crystal, case, theory, remark, "binding energy relative to interstitial H 5.8 Å into amorphous HfO2, bound positive, Fermi level at the amorphous HfO2 valence band edge [eV]", "E_b(H) referenced to H interstitial 5.8 Å inside a-HfO2, bound > 0, E_F = midgap of a-HfO2 [eV]"
O vacancy with added H near the amorphous HfO2/amorphous Al2O3 interface, "a-Al2O3 side of interface 1, d = 0.1 Å", DFT (r2SCAN), one site in one model; the defect moves or rebonds away from this site; a lower structure may be missing; the passivant doesn't stay bonded at the defect; its depth differs with its charge; not checked against measurements, -0.46, -0.46